Computed values

Formula; Symmetry; Functional; Result
orthorhombic Cs2CoPd2S4; Fmmm, No. 69; r2SCAN+rVV10; computed minimum direct band gap 0.89 eV
tetragonal Cs3RbF4; I4/mmm, No. 139; DFT-HSE06; computed E_gap 7.21 eV
SrIrGa2; R-3m; DFT-r2SCAN; "Sr 4d projected DOS at the Fermi level (states/eV per Sr atom) 0.41; Ir 5d projected DOS at the Fermi level (states/eV per Ir atom) 0.29; Ga 4s projected DOS at the Fermi level (states/eV per Ga atom) 0.022; Ga 4p projected DOS at the Fermi level (states/eV per Ga atom) 0.31"
monoclinic Ca2PtGe2; C2/m, No. 12; DFT-r2SCAN; "Ca 3d projected DOS at the Fermi level (states/eV per Ca atom) 0.22; Pt 5d projected DOS at the Fermi level (states/eV per Pt atom) 0.25; Ge 4s projected DOS at the Fermi level (states/eV per Ge atom) 0.019; Ge 4p projected DOS at the Fermi level (states/eV per Ge atom) 0.36"
orthorhombic CaBiGaB2O7; Cmm2, No. 35; r2SCAN shifted to the HSE06 gap with spin–orbit coupling; "lowest photon energy with direct absorption coefficient α_dir ≥ 1 μm⁻¹ 4.49 eV; computed absorption onset relative to the band gap 0.17 eV; lowest photon energy with direct absorption coefficient α_dir ≥ 10 μm⁻¹ 4.49 eV; α_dir(589 nm) 0.00 per μm; photovoltaic efficiency limit of a 0.5 μm film from direct optical transitions 0.0 %"
rhombohedral CsAg2CeCl6; R-3, No. 148; r2SCAN+U; "E_above_hull 32 meV per atom; ρ 3.35 g/cm^3"
monoclinic Zr2NiGa3; Cm, No. 8; DFT-r2SCAN; formation enthalpy -0.65 eV/atom
trigonal Ta3Mn8Zn; P3m1, No. 156; DFT-r2SCAN; computed E_gap 0.00 eV